First-principles data

According to B2GP-PLYP-D3(BJ)//ωB97X-D3(BJ), the gas-phase ion-pair formation e⁻ + GeI2 → GeI⁺ + I⁻ + e⁻ (remark: not checked against measurements) has a thermochemical threshold Eth(0 K) of 6.95 eV.
At the B2GP-PLYP-D3(BJ)//ωB97X-D3(BJ) level, the gas-phase dissociative electron attachment e⁻ + ZnEt(OMe) → Zn(OMe) + C2H5⁻ (remark: not checked against measurements) shows a thermochemical threshold Eth(0 K) of 3.23 eV.